Simulation summary

According to r²SCAN+rVV10, 2H-NbS2 [P63/mmc] (-2% uniaxial strain along [11-20]) has a N(E) within ~0.2 eV of EF of 0.848 states/eV per atom.
According to AM05, Fe3PdPtNi7 [Pmmm] (remark: doubtful: it includes the strain energy of another functional's geometry) has a formation energy per atom of -0.06 eV per atom.
According to DFT-LDA, ZrV2SnSe8 [P-3m1] (spins ferromagnetic) has a N(E) within ~0.4 eV of EF of 0.532 states/eV per atom, a spin polarization near the Fermi level of 64.35 % and a maximum local spin moment of 1.279 Bohr magnetons.
At the r²SCAN level, BaIrGeO6 [P312] (ε_biax = +2% in the (0001) plane, all other strains zero) shows a magnetic moment per atom of 0.33 μB per atom.
At the r²SCAN level, Sc4Ru2NiGa [R-3m] shows a calculated bandgap of 0.00 eV.
At the optPBE-vdW level, Ti4RuPd [P4/mmm] shows a N(E) within ~0.2 eV of EF of 0.729 states/eV per atom.
At the DFT-LDA level, CaAgSb [Pnma] (+1.5% biaxial strain in the (001) plane) shows a R at 589 nm of 49.46 %, a n(589 nm) of 4.706, an imaginary part of the refractive index at 589 nm of 2.166, a n(193 nm) of 1.240 and an imaginary part of the refractive index at 193 nm of 1.784.
According to r²SCAN, La4RhAg2In [R-3m] (ε_biax = +3% in the (0001) plane, all other strains zero) has a mean nearest-neighbor separation of 3.131 Å, a shortest bond length from Ag to its first coordination sphere of 3.222 Å and a maximum first-shell bond length around silver of 4.070 Å.